Crystal, System, Method, Remark, Isotropic ¹⁷O hyperfine coupling [MHz], Principal ¹⁷O hyperfine value (smallest in size) [MHz], Principal ¹⁷O hyperfine value (middle in size) [MHz], Principal ¹⁷O hyperfine value (largest in size) [MHz]
a-InGaZnO₄ cooled at a rate of 270 × 10¹² K/s, "O atom (neighbours Ga at 1.86 Å (which has 4 O), In at 2.14 Å (4 O), In at 2.14 Å (5 O); 2.61 Å from the defect) at an O vacancy (charge +1; the missing O was bonded to 2 In, 1 Ga and 1 Zn; nearest metals Ga at 1.9 Å, Zn at 2.0 Å, In at 2.2 Å, In at 2.3 Å and Ga at 3.7 Å)", r2SCAN, not checked against measurements; a learned potential made the glass; it may ionize in a larger cell; this form is never the stable one in HSE06, -124, -119, -120, -132